When SnWO5 in Cm is calculated with r²SCAN (remark: doubtful), the electron effective mass is 0.73 m_e. We ran GGA-PBEsol on KO3At in R3c and found that its electron effective mass is 0.27 m_e.